- BaPt in #194, (10-10) facet: RPBE Ead of N using RPBE 0.86 eV